Calculated properties

Ga2TeS in P3m1, P3m1 order with 33% unlike pairs | HSE06+D3 | relative energy vs. P63mc ordering: 0.373 meV per atom
trigonal AsHfSbTi in P3m1, P3m1 ordering, 12% unlike pairs | HSE12 (remark: doubtful: it includes the strain energy of another functional's geometry) | relative energy vs. P63mc ordering: -50.75 meV per atom